Computed values

Ir(CH₂CHCH₂)(CO)₃* dissociation into Ir(CH₂CHCH₂)(CO)₂* and CO* on the Al/Ir-terminated IrAl(110) surface by r2SCAN+rVV10//rev-vdW-DF2 (remark: this method puts whole depositions too far uphill) → reaction energy E_rxn, non-interacting separate adsorbates -1.01 eV
InP(110) slab, initially bare, with H surface coverage of 5.4 atoms per square nanometre, reaction 1/2 H2(g) → H(surface), in-plane supercell area: 1.47 nm2 by (RPA+rSE)@PBEsol//r2SCAN+rVV10 (remark: r2SCAN+rVV10 missed its lab check on metals) → mean reaction energy between zero coverage and this coverage -0.14 eV
rutile TiO₂ with 1 Be substituting for Ti and 1 Be interstitial per 16 formula units, lowest arrangement found, stress-free, space group C2/m, the ideal rutile cell's axes a ≤ b, single domain at 0 K and fixed strain by r2SCAN+rVV10 with PBEsol's Born charges and ε∞ (remark: this method missed its lab check; the rutile cell is partly reconstructed; the rutile cell can't hold a distortion that may lower it; undoped rutile TiO2 comes out much too soft) → lowest principal static k-value 77.2, intermediate principal static relative permittivity 146, largest principal zero-frequency dielectric constant 213
Br adsorbed on the Si-terminated (112) surface of tetragonal MoSi₂ with 12.1 preadsorbed O atoms per nm², periodic surface cell of 1.24 square nanometres by RPBE//rev-vdW-DF2 (remark: the same calculation in rev-vdW-DF2 missed its lab check on clean surfaces; the surface itself rearranges; the layer has a lower arrangement that the search missed; may include a further rebuilding of the surface) → adsorption energy ΔE_ads (exothermic negative) -2.33 eV, change in adsorbate binding energy from the clean surface (positive = weakened, negative = strengthened) 0.56 eV